hexagonal ZnCu6Pt (P-6m2, no. 187), point defect Cd(Cu) (site 1 of 2), 1 in 18; r2SCAN+SOC; mean density of states in a window of roughly ±0.4 eV centred on EF 0.339 states/eV per atom
tetragonal Ta3B2 (P4/mbm, no. 127); r2SCAN-L; mean density of states in a window of roughly ±0.4 eV centred on EF 0.279 states/eV per atom
tetragonal Sn4IrNi3La2 (P-4m2, no. 115); r2SCAN+rVV10+SOC; mean density of states in a window of roughly ±0.4 eV centred on EF 0.613 states/eV per atom
SnGe3 (R-3m); AM05; mean density of states in a window of roughly ±0.4 eV centred on EF 0.065 states/eV per atom
rhombohedral NiFe7 (R-3m, no. 166); r2SCAN+rVV10; mean density of states in a window of roughly ±0.4 eV centred on EF 0.567 states/eV per atom; spin polarization near EF -51.25 %; largest local spin magnetic moment μ_spin 2.959 μB
tetragonal PtFeNb14 (P4/mmm, no. 123), neutral point defect V(Nb) (site 2 of 5), 32-atom cell; GGA-PBEsol; mean density of states in a window of roughly ±0.4 eV centred on EF 0.932 states/eV per atom; spin polarization near EF 1.78 %; total magnetization of the cell 1.181 μB; largest local spin magnetic moment μ_spin 0.855 μB
hexagonal Sc2La3Ge3 (P63/mcm, no. 193), point defect Lu(Sc), 1 in 8; MS-B86bl; mean density of states in a window of roughly ±0.4 eV centred on EF 0.974 states/eV per atom
trigonal Al3Pt2 (P-3m1, no. 164), point defect Zr(Pt), 1 in 18; GGA-PBEsol; mean density of states in a window of roughly ±0.4 eV centred on EF 0.267 states/eV per atom
tetragonal PtRh3 (I4/mmm, no. 139), neutral point defect V(Rh) (site 1 of 2), 32-atom cell; GGA-PBEsol; mean density of states in a window of roughly ±0.4 eV centred on EF 1.489 states/eV per atom
trigonal PtHfSe2Te2 (P-3m1, no. 164), point defect Bi(Te), 1 in 8; vdW-DF-cx; mean density of states in a window of roughly ±0.4 eV centred on EF 0.272 states/eV per atom
monoclinic RhLa6P2S3 (C2/m, no. 12), neutral point defect V(P), 36-atom cell; GGA-PBEsol; mean density of states in a window of roughly ±0.4 eV centred on EF 0.569 states/eV per atom
hexagonal Ir3Ru3V2 (P-6m2, no. 187); TM; mean density of states in a window of roughly ±0.4 eV centred on EF 1.050 states/eV per atom
monoclinic Si6CGe5 (Pm, no. 6), neutral point defect C(i), 24-atom cell; GFN1-xTB (tight binding) (remark: doubtful: the average over energy may be far from the value at the Fermi level itself, and can even change the other way); mean density of states in a window of roughly ±0.4 eV centred on EF 0.173 states/eV per atom
hexagonal Al3RhSc3Si2 (P-62m, no. 189), point defect Sn(Al), 1 in 9; HSE; mean density of states in a window of roughly ±0.4 eV centred on EF 0.284 states/eV per atom
Cu2Co2Al7 (C2/m); MS-PBEl; mean density of states in a window of roughly ±0.4 eV centred on EF 0.344 states/eV per atom
rhombohedral Nb2WTi2C5 (R3m, no. 160), point defect Hf(Nb) (site 2 of 2), 1 in 8; optB88-vdW (remark: doubtful: the cells may differ in a second way, such as a distortion that only some of them made, so their differences needn't come from the stated change); mean density of states in a window of roughly ±0.4 eV centred on EF 0.305 states/eV per atom
tetragonal CuAuPdSc (I-4m2, no. 119), point defect Ni(Pd), 1 in 8; optPBE-vdW; mean density of states in a window of roughly ±0.4 eV centred on EF 0.395 states/eV per atom
tetragonal Ni3CoRh12 (P4/mmm, no. 123), point defect Ir(Rh) (site 1 of 5), 8.33% Ir; optB86b-vdW+SOC; mean density of states in a window of roughly ±0.4 eV centred on EF 1.488 states/eV per atom; largest local spin magnetic moment μ_spin 1.571 μB; maximum on-site orbital magnetic moment (absolute value) 0.071 μB
trigonal ordered Mg0.5Zn1.5Y (P-3m1, no. 164), point defect Ti(Y) (site 3 of 3), 1 in 12; HISS; mean density of states in a window of roughly ±0.4 eV centred on EF 0.396 states/eV per atom
tetragonal Pt9Ti2Sc (P4/mmm, no. 123), neutral point defect H(i), 24-atom cell; LAK; mean density of states in a window of roughly ±0.4 eV centred on EF 0.303 states/eV per atom
tetragonal Pd4RuSc5 (P4/mmm, no. 123); OFR2; mean density of states in a window of roughly ±0.4 eV centred on EF 0.556 states/eV per atom
θ-CuAl2, point defect Mg(Cu), 25% Mg; WC; mean density of states in a window of roughly ±0.4 eV centred on EF 0.313 states/eV per atom
tetragonal SnCo2Mn (P4/mmm, no. 123); r2SCAN+rVV10; mean density of states in a window of roughly ±0.4 eV centred on EF 0.726 states/eV per atom; spin polarization near EF -10.56 %; largest local spin magnetic moment μ_spin 3.482 μB [observed: SnCo2Mn (L2_1, Fm-3m): ordered moment 3.6 μB (for Mn)]
tetragonal AlCo6Ta (P4/mmm, no. 123); optPBE-vdW; mean density of states in a window of roughly ±0.4 eV centred on EF 1.389 states/eV per atom; spin polarization near EF -18.68 %; largest local spin magnetic moment μ_spin 0.836 μB